Crystal; Space group; System; Functional; Remark; Defect formation energy [eV]
beta-Nb₂N; -; neutral N monovacancy (VN) (site 2 of 2), N-rich limit, 27-atom supercell; DFT-PBE; -; 3.75
HfSn₂S₅Se; P3m1; neutral S antisite on the Se site (SSe), relative to the pure elements, supercell of 36 atoms; r2SCAN+rVV10; -; -0.33
NbMoTe4; P-6m2; neutral H interstitial, 24-atom cell, from the pure elements; DFT (r2SCAN); doubtful: it includes the strain energy of another functional's geometry; -0.82
Mg₃Zn₃S₅Se; P3m1; neutral Se antisite on the S site (SeS) (site 5 of 5), relative to the pure elements, supercell of 36 atoms; PET-OMat-S (machine-learned potential); -; 0.20
InGaZnO₄; R3m; neutral O monovacancy (VO) (next to 1 Ga and 3 Zn), relative to the pure elements, supercell of 28 atoms; DFT-PBE; doubtful: it includes the strain energy of another functional's geometry; 4.21
face-centered cubic Mg; -; neutral C at an interstitial site (Cᵢ), relative to the pure elements, supercell of 27 atoms; MACE-MPA-0 (machine-learned potential); -; 1.07
cubic RuTe₂; -; neutral O at an interstitial site (Oᵢ), Te-rich limit, 24-atom supercell; DFT (r2SCAN); -; 0.66
In₂Ga₃N₅; R3m; neutral N monovacancy (VN) (site 5 of 5), relative to the pure elements, supercell of 30 atoms; DFT-PBEsol; -; 3.23
willemite-II Si₃N₄; -; neutral Si monovacancy (VSi), N-rich limit, 28-atom supercell; DFT-PBEsol; doubtful: it includes the strain energy of another functional's geometry; 8.00
Na₂SiO₃; Cmc2₁; neutral Na monovacancy (VNa), relative to the pure elements, supercell of 36 atoms; DFT-PBEsol; -; 4.27
Be₂Li; Fd3̄m; neutral Li monovacancy (VLi), Be-rich limit, 48-atom supercell; PBE+D4; doubtful: it includes the strain energy of another functional's geometry; 2.40
In₆Se₅S; Cm; neutral Se monovacancy (VSe) (site 3 of 5), relative to the pure elements, supercell of 36 atoms; r2SCAN+D3(BJ)-ATM; doubtful: it includes the strain energy of another functional's geometry; 2.58
InGaAl2O6; R3; neutral Ga vacancy, 40-atom cell, from the pure elements; DFT-PBE; -; 8.58
RuNiSi₂; Pmn2₁; neutral Ru antisite on the Ni site (RuNi), relative to the pure elements, supercell of 32 atoms; MS2; doubtful: it includes the strain energy of another functional's geometry; 0.28
LiH₂N; C2; neutral H monovacancy (VH) (site 2 of 2), relative to the pure elements, supercell of 32 atoms; DFT (r2SCAN); -; 2.27
CuAl₃; P4/mmm; neutral Cu monovacancy (VCu), Cu-rich limit, 32-atom supercell; DFT-PBE; -; 0.82
SnSiS₂Se₂; C2; neutral S monovacancy (VS), biaxial ε_∥ = +3% on (001) ≡ {110}_tet, 30 atoms/cell, μ_i from the pure elements; MS2; doubtful: it includes the strain energy of another functional's geometry; 1.79
MgCuO3; R-3; neutral O vacancy, 40-atom cell, from the pure elements; MACE-MPA-0+D3(BJ) (machine-learned potential); -; 0.71
Co; Fm3̄m; neutral C at an interstitial site (Cᵢ), relative to the pure elements, supercell of 27 atoms; RPBE; doubtful: it includes the strain energy of another functional's geometry; 1.13
AlN; -; neutral N antisite on the Al site (NAl), Al-rich limit, 36-atom supercell; PET-OMat-S (machine-learned potential); -; 12.31
Cd3SSeTe; P3m1; neutral Cd interstitial, under -1.5% of biaxial strain in the (0001) plane (on the ordered crystal's own axes), 24-atom cell, from the pure elements; PBEsol+D3(BJ); doubtful: it includes the strain energy of another functional's geometry; 1.67
GaAlNAs; P3m1; neutral Al antisite on the Ga site (AlGa) (4-fold site), relative to the pure elements, supercell of 32 atoms; r2SCAN+D3(BJ); doubtful: it includes the strain energy of another functional's geometry; -1.58
HfAgGe; I4/mmm; neutral Hf self-interstitial (Hfᵢ), relative to the pure elements, supercell of 30 atoms; PET-OMat-S (machine-learned potential); -; 3.08
Ta₃NbO₁₀; Pm; neutral O monovacancy (VO) (site 8 of 10), relative to the pure elements, supercell of 28 atoms; WC; doubtful: it includes the strain energy of another functional's geometry; 6.17
HfSiC₂; P3m1; neutral Hf monovacancy (VHf) (site 1 of 3), relative to the pure elements, supercell of 36 atoms; MACE-MPA-0+D3(BJ) (machine-learned potential); -; 5.59
WSTe; P3̄m1; neutral Li at an interstitial site (Liᵢ), biaxially strained by -2.25% in the (0001) plane (ordered-cell indices), supercell of 24 atoms, chemical potentials of the pure elements; PET-MAD-S 1.6+D3(BJ) (machine-learned potential); -; -1.48
Li₂CdZnP₂; R3m; neutral P monovacancy (VP) (next to 1 Cd, 4 Li and 3 Zn), relative to the pure elements, supercell of 24 atoms; DFT-PBE; doubtful; 2.53
B2 IrAl; Pm3̄m; neutral Al monovacancy (VAl), Al-rich limit, 32-atom supercell; DFT-PBE; doubtful: it includes the strain energy of another functional's geometry; 1.62
β-tin-type InSb; I4̄m2; neutral In monovacancy (VIn), Sb-rich limit, 32-atom supercell; PET-OMat-S (machine-learned potential); -; 0.65
Zr₂TiSnS₈; C2/m; neutral S monovacancy (VS) (next to 1 Sn and 2 Zr), relative to the pure elements, supercell of 24 atoms; PET-OMat-S (machine-learned potential); -; 1.20
HfTaNbC₃; I4mm; neutral Ta antisite on the Hf site (TaHf), relative to the pure elements, supercell of 30 atoms; DFT (r2SCAN); -; 0.69
Ga4Al2As5Sb; P3m1; neutral As interstitial, 36-atom cell, from the pure elements; DFT-PBE; -; 1.99